First-principles data

LiTlPb2Cl6 (R3) was studied in r²SCAN+rVV10, where its distance to the next valence band equals 0.37 eV.
Within r²SCAN+U, Ba2NiTe3O12 (R-3m) is found to have a quadrupole coupling size (Ni) of 4.33 MHz, a highest NQR line (Ni) of 2.17 MHz, a field gradient Vzz (Te) of -28.4 ×10²¹ V/m² and a field gradient's asymmetry (Te) of 0.07.
ordered TlI0.4Br0.6 (C2/m) was studied in r²SCAN+rVV10, where its energy above hull equals 41 meV/atom, its cohesive energy equals 2.73 eV/atom, its density equals 6.57 g/cm³ and its formation energy with spin-orbit coupling equals -0.738 eV/atom.
Cu6Ga2Al (C2/m) was studied in r2SCAN, where its field gradient Vzz (Ga) equals 1.16 ×10²¹ V/m², its field gradient's asymmetry (Ga) equals 0.02, its quadrupole coupling size (Ga) equals 4.80 MHz, its highest NQR line (Ga) equals 2.40 MHz, its field gradient Vzz (Al) equals -0.49 ×10²¹ V/m² and its field gradient's asymmetry (Al) equals 0.00.